HSE run on MgScSi6 (space group P4/mmm), on the lattice of MgScGa6 finished: calculated band gap = 0.00 eV
WC run on HgTl2PbBr4 (space group C2/m), -1% biaxial strain in the (100) plane finished: calculated band gap = 1.68 eV
vdW-DF-cx run on ordered MoSe0.25Te1.75 (space group Pm) finished: calculated band gap = 0.71 eV
LDA run on C5RuSe5 (space group C2/c), at 4 GPa finished: calculated band gap = 0.85 eV
optB88-vdW run on Pb2I3Br (space group P-3m1), on the lattice of Ba2I3Br finished: calculated band gap = 0.83 eV
LDA run on ordered CaIn0.8Al0.2 (space group P4/mmm) finished: calculated band gap = 0.00 eV
HSE run on IrNiCu2 (space group C2/m), +2% biaxial strain in the (100) plane finished: calculated band gap = 0.00 eV
M06-SX run on La5ScSb6 (space group C2/m) finished: calculated band gap = 0.00 eV